{"compound": "LiNbO3-type lithium tantalate", "system": "Si(O) center", "method": "DFT (r2SCAN)", "shortest Si–O bond length, q = +6 [Å]": 1.79, "off-center displacement of Si (charge state +6) [Å]": 3.28, "shortest Si–O bond length, q = +4 [Å]": 1.83, "off-center displacement of Si (charge state +4) [Å]": 2.03, "shortest Si–O bond length, q = +2 [Å]": 1.71, "off-center displacement of Si (charge state +2) [Å]": 1.07}